Within PBEsol, monoclinic GaAl₅ (100) in C2/m (18.1 Å film) is found to have a mean distance to the nearest neighbour of 2.798 Å, a distance between the film's outermost nuclei of 16.19 Å and a shortest distance between two atoms of 2.785 Å.

Within PBEsol, a slab model of the (001) surface of Ni (about 9 Å thick, with Fe for the outermost Ni) is found to have a mean distance to the nearest neighbour of 2.449 Å, a height between the outermost atoms of 7.042 Å and a distance from a replaced site to the nearest atom of the rest of the film of 2.475 Å.

orthorhombic FeCo₃B₂ (110) in Fmm2 (3.6 Å film) was studied in PBE, where its mean distance to the nearest neighbour equals 1.970 Å, its distance between the film's outermost nuclei equals 2.418 Å and its shortest distance between two atoms equals 1.820 Å.

Within PBEsol, cubic Ni₂AuSn (110) in Fm3̄m (8.6 Å film) is found to have a mean distance to the nearest neighbour of 2.591 Å, a distance between the film's outermost nuclei of 6.996 Å and a shortest distance between two atoms of 2.562 Å.

Within PBEsol, the (100) surface of ZrTiO4 in Pmma (7.8 Å film) is found to have a mean distance to the nearest neighbour of 1.922 Å, a distance between the film's outermost nuclei of 6.478 Å and a shortest distance between two atoms of 1.788 Å.

Within PBE, B1 AgCl (001) (16.8 Å film) is found to have a mean distance to the nearest neighbour of 2.783 Å and a distance between the film's outermost nuclei of 14.15 Å.

Within PBEsol, orthorhombic CoAs (010) in Pnma (5.1 Å film) is found to have a mean distance to the nearest neighbour of 2.235 Å, a distance between the film's outermost nuclei of 3.508 Å and a shortest distance between two atoms of 2.215 Å.

corundum-type Ga₂O₃ (101̄1) (6.2 Å film) was studied in PBEsol, where its mean distance to the nearest neighbour equals 1.881 Å, its distance between the film's outermost nuclei equals 4.458 Å and its shortest distance between two atoms equals 1.845 Å.